With LAK on r2SCAN geometries, we obtain for an O atom (bonded to 1 In, 1 Ga and 1 Zn; 3.00 Å from the defect) at interstitial H (charge -1; as H on metal; nearest metals Ga at 1.6 Å, Zn at 1.8 Å, Ga at 2.9 Å, Ga at 3.2 Å and In at 3.4 Å) in amorphous mixed oxide of indium, gallium and zinc in the atomic proportions 3:2:1 (remark: such values missed their lab check; a learned potential made the glass; usually not the lowest form at this charge) an electric quadrupole coupling constant C_Q of the O-17 nucleus of 5.10 MHz.

With LAK on r2SCAN geometries, we obtain for an O atom (bonded to 3 In at 2.03 to 2.14 Å) in amorphous mixed oxide of indium, gallium and zinc in the atomic proportions 1:4:1 (non-defective cell, melt-quench realization 6) (remark: such values missed their lab check; a learned potential made the glass) an electric quadrupole coupling constant C_Q of the O-17 nucleus of 4.98 MHz.

Calculations on an O atom (bonded to 4 In; 3.68 Å from the defect) at an O vacancy holding two H (charge +2; as one H on metal and a hydroxyl; the missing O was bonded to 4 In; nearest metals In at 2.0 Å, In at 2.3 Å, In at 2.4 Å, In at 2.9 Å and In at 4.0 Å) in In2O3 in the amorphous phase with r2SCAN (remark: such values missed their lab check; a learned potential made the glass) yield an electric quadrupole coupling constant C_Q of the O-17 nucleus of 3.50 MHz and an electric field gradient asymmetry parameter of 0.20.

With HSE06 on r2SCAN geometries, we obtain for an O atom (bonded to 4 In; to 3 In and 1 Ga without the defect; 2.98 Å from the defect) at an O vacancy with one H 6.0 Å away (charge -1; as H on metal; the missing O was bonded to 1 In and 2 Ga; the metals nearest to the vacant site are In at 2.0 Å, Zn at 2.3 Å, Ga at 2.5 Å, Ga at 3.0 Å and In at 3.1 Å) in amorphous In-Ga-Zn oxide (In:Ga:Zn = 2:3:1) (remark: such values missed their lab check; a learned potential made the glass; it may ionize in a larger cell; metals trap two of the electrons, and in HSE06 such forms are almost never as stable as charge +1) an electric quadrupole coupling constant C_Q of the O-17 nucleus of 3.77 MHz.

Calculations on an O atom (bonded to 4 In; 3.99 Å from the defect) at interstitial H (charge -1; as H on metal; nearest metals Ga at 1.6 Å, In at 2.1 Å, In at 2.6 Å, In at 3.2 Å and In at 3.5 Å) in amorphous indium-gallium oxide (2:1 In:Ga) with HSE06 on r2SCAN geometries (remark: such values missed their lab check; a learned potential made the glass; usually not the lowest form at this charge) yield an electric quadrupole coupling constant C_Q of the O-17 nucleus of 4.45 MHz.

Calculations on an O atom (bonded to 1 In, 2 Ga and 1 Zn at 1.88 to 2.19 Å) in amorphous mixed oxide of indium, gallium and zinc in the atomic proportions 5:1:3 (non-defective cell, melt-quench realization 6) with LAK on r2SCAN geometries (remark: such values missed their lab check; a learned potential made the glass) yield an electric quadrupole coupling constant C_Q of the O-17 nucleus of 2.58 MHz.

With r2SCAN with semicore states, we obtain for an O atom (bonded to 3 In at 2.05 to 2.12 Å) in amorphous indium-gallium oxide (3:1 In:Ga) (non-defective cell, melt-quench realization 5) (remark: such values missed their lab check; a learned potential made the glass) an electric quadrupole coupling constant C_Q of the O-17 nucleus of 4.53 MHz.

Calculations on an O atom (bonded to 3 Ga; 3.37 Å from the defect) at an O vacancy (charge +2; the missing O was bonded to 2 Ga and 1 Zn; nearest metals Ga at 2.0 Å, Ga at 2.1 Å, Zn at 2.5 Å, Ga at 3.6 Å and Zn at 3.7 Å) in amorphous gallium-zinc oxide (5:1 Ga:Zn) with LAK on r2SCAN geometries (remark: such values missed their lab check; a learned potential made the glass) yield an electric quadrupole coupling constant C_Q of the O-17 nucleus of 4.93 MHz.

With HSE06 on r2SCAN geometries, we obtain for an O atom (bonded to 2 In and 2 Zn; 3.48 Å from the defect) at an O vacancy (charge +2; the missing O was bonded to 2 In and 2 Zn; nearest metals In at 2.2 Å, Zn at 2.2 Å, In at 2.3 Å, Zn at 2.8 Å and Zn at 3.4 Å) in amorphous indium-zinc oxide (1:2 In:Zn) (remark: such values missed their lab check; a learned potential made the glass) an electric quadrupole coupling constant C_Q of the O-17 nucleus of 1.78 MHz.

With r2SCAN with semicore states, we obtain for an O atom (bonded to 3 Ga at 1.85 to 1.91 Å) in amorphous indium-gallium oxide (1:5 In:Ga) (non-defective cell, melt-quench realization 4) (remark: such values missed their lab check; a learned potential made the glass) an electric quadrupole coupling constant C_Q of the O-17 nucleus of 5.33 MHz.

With r2SCAN, we obtain for an O atom (bonded to 3 Zn; to 4 Zn without the defect; 2.97 Å from the defect) at an O vacancy holding two H (charge 0; as two H on metals; the missing O was bonded to 4 Zn; nearest metals Zn at 1.7 Å, Zn at 2.0 Å, Zn at 2.1 Å, Zn at 2.6 Å and In at 3.1 Å) in amorphous indium-zinc oxide (1:5 In:Zn) (remark: such values missed their lab check; a learned potential made the glass) an electric quadrupole coupling constant C_Q of the O-17 nucleus of 3.42 MHz and an electric field gradient asymmetry parameter of 0.35.

Calculations on an O atom (bonded to 2 In and 1 Ga; 3.76 Å from the defect) at interstitial H (charge -1; as H on metal; nearest metals Ga at 1.8 Å, In at 2.1 Å, In at 2.4 Å, In at 3.3 Å and Ga at 3.5 Å) in amorphous indium-gallium oxide (1:2 In:Ga) with LAK on r2SCAN geometries (remark: such values missed their lab check; a learned potential made the glass; usually not the lowest form at this charge; includes a lasting rearrangement of the glass) yield an electric quadrupole coupling constant C_Q of the O-17 nucleus of 4.90 MHz.

With LAK on r2SCAN geometries, we obtain for an O atom (bonded to 1 Ga and 2 Zn; 3.90 Å from the defect) at interstitial H (charge -1; as H on metal; nearest metals Ga at 1.6 Å, Zn at 1.8 Å, Ga at 3.0 Å, Ga at 3.1 Å and Ga at 3.2 Å) in amorphous gallium-zinc oxide (2:1 Ga:Zn) (remark: such values missed their lab check; a learned potential made the glass; usually not the lowest form at this charge; includes a lasting rearrangement of the glass) an electric quadrupole coupling constant C_Q of the O-17 nucleus of 3.47 MHz.

With r2SCAN, we obtain for an O atom (neighbours Ga at 1.84 Å (which has 4 O), Ga at 1.89 Å (5 O), Ga at 1.97 Å (5 O); H at 2.25 Å; 2.24 Å from the defect) at interstitial H (charge -1; as H on metal; nearest metals Ga at 1.5 Å, Ga at 2.4 Å, Ga at 3.1 Å, Ga at 3.2 Å and Ga at 3.3 Å) in Ga2O3 in the amorphous phase (remark: such values missed their lab check; a learned potential made the glass; usually not the lowest form at this charge) an electric quadrupole coupling constant C_Q of the O-17 nucleus of 4.80 MHz and an electric field gradient asymmetry parameter of 0.51.

Calculations on an O atom (bonded to 4 Zn; 2.81 Å from the defect) at an O vacancy (charge +2; the missing O was bonded to 5 Zn; nearest metals Zn at 2.3 Å, Zn at 2.3 Å, Zn at 2.4 Å, Zn at 2.6 Å and Zn at 2.7 Å) in amorphous gallium-zinc oxide (1:5 Ga:Zn) with LAK on r2SCAN geometries (remark: such values missed their lab check; a learned potential made the glass; includes a lasting rearrangement of the glass) yield an electric quadrupole coupling constant C_Q of the O-17 nucleus of -4.24 MHz.

Calculations on an O atom (bonded to 4 In; to 3 In without the defect; 2.77 Å from the defect) at an O vacancy holding one H (charge -1; as H on metal; the missing O was bonded to 4 In; nearest metals In at 1.9 Å, In at 1.9 Å, In at 2.2 Å, In at 2.7 Å and In at 3.9 Å) in amorphous mixed oxide of indium, gallium and zinc in the atomic proportions 4:1:1 with r2SCAN (remark: such values missed their lab check; a learned potential made the glass; it may ionize in a larger cell; metals trap two of the electrons, and in HSE06 such forms are almost never as stable as charge +1) yield an electric quadrupole coupling constant C_Q of the O-17 nucleus of 2.95 MHz and an electric field gradient asymmetry parameter of 0.72.

With r2SCAN with semicore states, we obtain for an O atom (bonded to 1 Ga and 3 Zn at 1.91 to 2.08 Å) in amorphous mixed oxide of indium, gallium and zinc in the atomic proportions 2:1:2 (non-defective cell, melt-quench realization 7) (remark: such values missed their lab check; a learned potential made the glass) an electric quadrupole coupling constant C_Q of the O-17 nucleus of -2.49 MHz.

With r2SCAN, we obtain for an O atom (bonded to 3 Zn; 1.72 Å from the defect) at interstitial H (charge +1; as a hydroxyl; nearest metals Ga at 2.4 Å, Zn at 2.4 Å, Zn at 2.5 Å, Zn at 2.9 Å and Zn at 3.0 Å) in amorphous gallium-zinc oxide (1:2 Ga:Zn) (remark: such values missed their lab check; a learned potential made the glass; includes a lasting rearrangement of the glass) an electric quadrupole coupling constant C_Q of the O-17 nucleus of 2.89 MHz and an electric field gradient asymmetry parameter of 0.53.

Calculations on an O atom (bonded to 2 Ga and 1 Zn at 1.84 to 2.01 Å) in amorphous mixed oxide of indium, gallium and zinc in the atomic proportions 1:3:6 (non-defective cell, melt-quench realization 5) with LAK on r2SCAN geometries (remark: such values missed their lab check; a learned potential made the glass) yield an electric quadrupole coupling constant C_Q of the O-17 nucleus of 5.15 MHz.

With r2SCAN, we obtain for an O atom (bonded to 2 In and 1 Zn; 2.96 Å from the defect) at an O vacancy with one H 3.6 Å away (charge -1; as H on metal; the missing O was bonded to 2 In and 2 Zn; the metals nearest to the vacant site are In at 1.8 Å, In at 2.1 Å, Zn at 2.3 Å, Zn at 2.4 Å and In at 3.5 Å) in amorphous mixed oxide of indium, gallium and zinc in the atomic proportions 1:1:4 (remark: such values missed their lab check; a learned potential made the glass; it may ionize in a larger cell; metals trap two of the electrons, and in HSE06 such forms are almost never as stable as charge +1) an electric quadrupole coupling constant C_Q of the O-17 nucleus of 5.35 MHz and an electric field gradient asymmetry parameter of 0.34.

Calculations on an O atom (bonded to 2 In and 1 Ga; 2.61 Å from the defect) at an O vacancy with one H 3.3 Å away (charge -1; as H on metal; the missing O was bonded to 1 In and 2 Ga; the metals nearest to the vacant site are In at 1.5 Å, Ga at 1.7 Å, Ga at 2.7 Å, Ga at 3.5 Å and In at 3.7 Å) in amorphous indium-gallium oxide (1:1 In:Ga) with r2SCAN (remark: such values missed their lab check; a learned potential made the glass; metals trap two of the electrons, and in HSE06 such forms are almost never as stable as charge +1) yield an electric quadrupole coupling constant C_Q of the O-17 nucleus of 4.34 MHz and an electric field gradient asymmetry parameter of 0.81.

With LAK on r2SCAN geometries, we obtain for an O atom (bonded to 2 In, 1 Ga and 1 Zn; 3.61 Å from the defect) at an O vacancy (charge +2; the missing O was bonded to 1 In, 1 Ga and 1 Zn; nearest metals Zn at 2.4 Å, Ga at 2.8 Å, In at 2.9 Å, Ga at 3.1 Å and Ga at 3.2 Å) in amorphous In-Ga-Zn oxide (In:Ga:Zn = 1:2:1) (remark: such values missed their lab check; a learned potential made the glass) an electric quadrupole coupling constant C_Q of the O-17 nucleus of 5.18 MHz.

With LAK on r2SCAN geometries, we obtain for an O atom (bonded to 1 Ga and 2 Zn; 3.82 Å from the defect) at an O vacancy (charge +2; the missing O was bonded to 4 Zn; nearest metals Zn at 2.2 Å, Zn at 2.5 Å, Zn at 2.6 Å, Ga at 3.3 Å and Ga at 3.6 Å) in amorphous In-Ga-Zn oxide (In:Ga:Zn = 1:1:2) (remark: such values missed their lab check; a learned potential made the glass) an electric quadrupole coupling constant C_Q of the O-17 nucleus of 3.24 MHz.

Calculations on an O atom (bonded to 3 Ga at 1.85 to 1.91 Å) in amorphous gallium-zinc oxide (1:1 Ga:Zn) (non-defective cell, melt-quench realization 7) with r2SCAN with semicore states (remark: such values missed their lab check; a learned potential made the glass) yield an electric quadrupole coupling constant C_Q of the O-17 nucleus of 5.58 MHz.